Simulation summary

formula & space group & case & method & remark & result \\
\hline
amorphous indium gallium zinc oxide with an atomic ratio of In:Ga:Zn = 2:3:1 & - & In atom (bonded to 4 O; to 5 O without the defect; 2.21 Å from the defect) at an O vacancy (charge 0; the missing O was bonded to 3 In; nearest metals In at 1.4 Å, In at 2.1 Å, In at 2.2 Å, Ga at 3.1 Å and Zn at 3.3 Å) & LAK on r2SCAN geometries & such values missed their lab check, which had only other elements; a learned potential made the glass & ¹¹⁵In nuclear quadrupole coupling constant (C_Q) 119 MHz \\
monoclinic HfO2 & P21/c & In on Hf's site next to Si on Hf's site, charge -1, atom: O with 1 Si at 1.63 Å, 1 Hf at 2.04 Å and 1 In at 2.23 Å, 1.6 Å from the defect & PBEsol ΔSCF on r2SCAN geometries & such values missed their lab check & O 1s BE shift referenced to the same crystallographic site in the pristine host 0.54 eV; ΔE_B(O 1s) relative to the perfect-crystal O site average 0.30 eV \\
2×1 reconstruction of the clean Ge(001) surface & - & reaction SiH2Cl2(g) → SiHCl2* + H* (dissociative adsorption; SiHCl2 goes to the Ge atom and H to the Ga atom) at the two atoms of one dimer (bare Ge and bare Ga), 2.56 nm² cell & r2SCAN+rVV10 & - & ΔE_ZPE of the intrinsic activation barrier (adsorbed state → TS) -0.04 eV; ZPE contribution to the saddle-point energy relative to the separated reactants -0.02 eV; ΔZPE_ads before reaction 0.01 eV; zero-point correction to ΔE_rxn, from the separated reactants to the product -0.02 eV \\
SiH2CH3 on Co/Si-terminated CoSi(100) with preadsorbed acac (2.6 nm⁻²) & - & 1.56 nm² cell, acac: acetylacetonate & optB88-vdW//rev-vdW-DF2 & the same calculation in rev-vdW-DF2 missed its lab check on clean surfaces & formation energy referenced to gas-phase CH4, SiH4 and H2 0.19 eV \\
bare Cu(111) & - & reaction Co(C5H5)(CO)* → Co(C5H5)* + CO* (further dissociation; following CoCp(CO)2 → Co(C5H5)(CO)* + CO*; the grafted Co is bonded to three Cu of the surface), 0.88 nm² cell & transition-state theory on RPBE//r2SCAN+rVV10 & not checked against measurements & log10[k(100 °C)/s⁻¹] -0.7; log10[k(200 °C)/s⁻¹] 2.3; log10[k(300 °C)/s⁻¹] 4.2; log10[k(400 °C)/s⁻¹] 5.6 \\
reaction AlH(CH3)2* → AlH(CH3)* + CH3* on Al/Cu-terminated θ-CuAl2(101) & - & - & r2SCAN+rVV10//rev-vdW-DF2 & this method puts whole depositions too far uphill & surface reaction energy ΔE, each adsorbate in its own cell -0.07 eV \\
amorphous In-Ga-Zn oxide (In:Ga:Zn = 1:1:2) & - & O atom (of a hydroxyl; neighbours Zn at 1.90 Å (which has 4 O), Zn at 2.06 Å (4 O), In at 2.32 Å (6 O); H at 1.008 Å; 1.01 Å from the defect) at interstitial H (charge +1; as a hydroxyl; nearest metals Zn at 2.4 Å, Zn at 2.6 Å, Zn at 2.8 Å, Ga at 2.9 Å and In at 3.0 Å) & DFT (r2SCAN) & not checked against measurements; a learned potential made the glass; includes a lasting rearrangement of the glass; without the cell's charged background, about 0.2 eV higher per unit of positive charge; with the core hole its sign may differ & O 1s BE shift (initial state only) vs. mean O BE of the defect-free film 0.85 eV; initial-state O 1s core-level shift (CLS) from the same atom's binding energy in the pristine structure 1.75 eV \\
B1 magnesium oxide & - & Co atom occupying a Mg lattice site, charge 0, spin 3/2, about D2h symmetry, nucleus: Co with 6 O at 2.12 to 2.13 Å, part of the defect and with the most spin & hybrid DFT (HSE06) & transition-metal guests' couplings missed their lab check; the orbital term is left out, and may be large & smallest-magnitude principal value of the ⁵⁹Co hyperfine tensor -121 MHz; ⁵⁹Co principal hyperfine coupling constant (second largest in magnitude) -151 MHz; largest-magnitude ⁵⁹Co principal HFCC A_ii -234 MHz; cobalt-59 Fermi contact coupling due to core polarisation -233 MHz \\
Pt on one Ti site 0.2 Å below the TiN(100) surface & - & - & BEEF-vdW on rescaled rev-vdW-DF2 geometries & the same calculation in rev-vdW-DF2 missed its lab check on pure metals & E_f(Pt_Ti) with respect to solid Pt and Ti 5.16 eV; segregation energy E_seg with respect to the same type of site at a depth of 4.2 Å (negative if this site is favoured) -2.11 eV \\
NH2 on hydroxylated rutile SnO2(110) (4.7 terminal OH, 4.7 bridging OH per nm²) & - & coverage 0.78 per nm², intact & r2SCAN+rVV10 & at best metastable, as a reacted form is lower in r2SCAN+rVV10 & adsorption-induced deformation energy of the surface 0.09 eV; E(adsorbate in adsorbed geometry) − E(relaxed free adsorbate) 0.00 eV; interaction term of the adsorption energy, with adsorbate and surface in their deformed geometries -0.55 eV; nonlocal dispersion contribution to the adsorption energy -0.11 eV; change in vibrational zero-point energy (ZPE) due to adsorption 0.09 eV \\
WC & P-6m2 & free-standing 3.03 nm thick (10-10) film, 24 atomic layers, unlike faces with the top one C-terminated & DFT (r2SCAN) & not checked against measurements; magnetic here, unlike the bulk, perhaps spuriously & per-atom excess energy E_exc vs. bulk (0 K) 0.168 eV atom⁻¹; energy relative to bulk, normalised to the nominal surface area (T = 0 K) 3.91 J/m2 \\
a-InGaO (In:Ga = 1:1) & - & In atom (bonded to 5 O; 3.11 Å from the defect) at an O vacancy holding one H (charge +1; as H on metal; the missing O was bonded to 3 In and 1 Ga; nearest metals In at 2.5 Å, In at 2.5 Å, In at 2.7 Å, Ga at 2.7 Å and In at 3.0 Å) & LAK on r2SCAN geometries & such values missed their lab check, which had only other elements; a learned potential made the glass; includes a lasting rearrangement of the glass; the sign means little, as η is near 1 & ¹¹⁵In nuclear quadrupole coupling constant (C_Q) 156 MHz \\
m-zirconia & - & N atom occupying an O lattice site, on the O site with 3 Zr neighbours at a mean 2.09 Å, net spin 0 μB at charge +3 and 1 μB at charge +2, in a metastable form at charge +3 & hybrid DFT (HSE06) & one charge is never the lowest (negative U); a lower electronic state was found; the host also self-traps holes; such barriers missed their lab check, and real ones can be far lower & classical barrier to hole trapping by the defect in charge state +2, from configuration-coordinate curves 0.07 eV; Marcus barrier for valence-band hole capture by the +2 charge state 0.08 eV \\
protolytic elimination of HCl from GeClF3 + HF to form GeF4 in the gas phase & - & - & PBE0-D3(BJ)//ωB97X-D3(BJ) & - & 298 K reaction enthalpy 12.1 kJ mol⁻¹ \\
surface reaction AlH(CH3)2* → Al(CH3)2* + H* over Al-terminated RuAl(100) with a preadsorbed cyclopentadienyl density of 3.1 per nm² & - & 1.61 nm² cell & rev-vdW-DF2 & this method missed its lab check on clean surfaces' barriers; any barrier to entering the layer is left out & transition-state energy referenced to the vapor-phase reactant -0.07 eV \\
H/Si(111) at a coverage of one H on every top-layer Si atom & - & etch step (*Si)2SiBr2 → the surface without it + SiBr2(g) (SiBr2 leaving; once the site has reacted with 1 HBr), 1.15 nm² cell & r2SCAN+rVV10 & not checked against measurements & reaction energy to the adsorbed final state, before desorption 2.49 eV \\